DFT results

Calculations on HfSn4S8Se2 (space group C2/m) with rev-vdW-DF2 yield an electron band mass of 0.93 m0.
With GLLB-SC, we obtain for wurtzite cadmium telluride (space group P63mc) (ε_biax = -0.8% in the (10-10) plane) an electron band mass of 0.09 m0. Experiment gives unstrained CdTe (F-43m) an electron mass of 0.0963 m_e.
With HSE06, we obtain for LiCd2InSe4 (space group I-42m) (ε_biax = -1.5% in the (001) plane) an electron band mass of 0.17 m0.
Calculations on C4H9NO4Se (space group Pc) (at 4 GPa) with r2SCAN yield an electron band mass of 1.89 m0.
Calculations on Li2Al2SiS6 (space group Cc) (same cell size and shape as Li2Ga2SiS6) with r2SCAN+SOC yield an electron band mass of 0.42 m0.
Calculations on ordered Ga0.2Al0.8As0.2Sb0.8 (space group Imm2) with PBEsol yield an electron band mass of 0.08 m0.
Calculations on bismuth dioxide (BiO2) (space group C2/c) ((100) in-plane biaxial strain of +3%, no out-of-plane cell relaxation) with optB88-vdW yield an electron band mass of 0.89 m0.
Calculations on RbLiCuAs (space group P21/m) (ε_biax = +2% in the (001) plane) with TASK yield an electron band mass of 0.35 m0.
Calculations on CaZrN2O8 (space group P-3) with r2SCAN (remark: doubtful: two programs disagree under PBEsol) yield an electron band mass of 4.02 m0.
With r2SCAN+D3(BJ), we obtain for Hf4ZrS6Se4 (space group P3m1) (remark: doubtful: the result may have an error that comes from the set-up or the analysis) an electron band mass of 0.65 m0.
With rVV10, we obtain for naphthalene (C10H8) (P = 0.5 GPa) an electron band mass of 3.19 m0.
With PBEsol+D3(BJ), we obtain for Cs5AgAs2 (space group R-3m) an electron band mass of 0.45 m0.